Simulation summary

Task: estimate the LDA result for the Mg-Sc-In compound MgSc2In in P4/mmm.
Answer: density of states within about 0.2 eV of the Fermi energy 0.913 states/eV per atom and ⟨v_F⟩ 2.626 10⁵ m/s

Task: estimate the PBEsol result for the Ag-Al compound Ag6Al in C2/m.
Answer: density of states within about 0.2 eV of the Fermi energy 0.282 states/eV per atom, polycrystalline shear modulus in the Voigt-Reuss-Hill approximation 33.38 GPa, E_VRH 91.59 GPa, polycrystalline Poisson's ratio ν (Hill average) 0.372, polycrystalline longitudinal sound velocity 4.099 km/s and polycrystalline shear wave velocity 1.851 km/s

Q: What does r2SCAN give for CuAg2SiTe4 in I-42m (under uniaxial strain of +2% in the [001] direction)?
A: The computed band-gap energy is 0.00 eV.

Q: What does r2SCAN+SOC give for Mg2ZrCu4Ge (magnesium zirconium copper germanide) in P4/mmm?
A: The volume per atom is 15.3 Å^3/atom.

Q: What does r2SCAN give for the V-Pt compound V8Pt in I4/mmm?
A: The lowest zone-center optical phonon frequency (negative if imaginary) is 128.2 cm-1.

Q: What does HSE06 give for Hf2GaC (hafnium gallium carbide) in R-3m?
A: The density of states within about 0.2 eV of the Fermi energy is 0.230 states/eV per atom and the ⟨v_F⟩ is 7.389 10⁵ m/s.

Task: estimate the PBEsol result for K4TeSe in P4/mmm.
Answer: lowest zone-center optical phonon frequency (negative if imaginary) 65.31 cm-1, direction-averaged optical dielectric constant 3.467, direction-averaged n(0) 1.862 and n_e − n_o 0.003

Task: estimate the MS-PBEl result for CoMoN2 (cobalt molybdenum nitride) in P63mc.
Answer: density of states within about 0.2 eV of the Fermi energy 0.270 states/eV per atom, DOS spin polarization near E_F -20.95 % and largest local magnetic moment (spin contribution) 2.273 μ_B

Task: estimate the HSE06 result for YAgSi in P63mc (remark: doubtful: it includes the strain energy of another functional's geometry).
Answer: E_f -0.62 eV atom⁻¹

Task: estimate the MACE-MPA-0 (machine-learned potential) result for MnFe2Zn4 in R-3m.
Answer: volume per atom 13.0 Å^3/atom

Task: estimate the r2SCAN result for Ge13C in I-4m2 (biaxial ε_∥ = -2%, (001) plane) (remark: without LO-TO splitting).
Answer: highest Γ-point phonon frequency 498 cm-1

Q: What does PBEsol give for Cd2Zn4Se3Te3 in P3m1 (remark: without LO-TO splitting)?
A: The highest Γ-point phonon frequency is 222 cm-1.

Q: What does HSEsol give for YNiB2 (yttrium nickel boride) in Amm2 (under uniaxial strain of +1.5% in the [100] direction)?
A: The density of states within about 0.2 eV of the Fermi energy is 0.348 states/eV per atom, the ⟨v_F⟩ is 3.982 10⁵ m/s, the energy difference ΔE with respect to the unstrained lattice is 1.753 meV per atom and the longitudinal stress in uniaxial tension (+) or compression (−) is 2.750 GPa.

Task: estimate the PBEsol result for GeSi8C in R3m (biaxial ε_∥ = +0.5%, (10-10) plane).
Answer: lowest zone-center optical phonon frequency (negative if imaginary) 68.21 cm-1

Q: What does SG4 give for TiTaNb6 in Amm2?
A: The density of states within about 0.2 eV of the Fermi energy is 1.517 states/eV per atom.

Task: estimate the HISS result for ZnRh2NiC (zinc rhodium nickel carbide) in P4/mmm.
Answer: volume per atom 11.7 Å^3/atom